Simulation summary

Crystal, Symmetry, System, Method, Assured complexity factor of the holes in HSE06, "Least vertical distance from the holes' band to the next, near its edge, in HSE06 [eV]"
InGa2AsP2, Imm2, carriers: holes, "a calculation of masses (PBEsol's bands fitted to HSE06's, with spin-orbit coupling)", 1.5, 0.11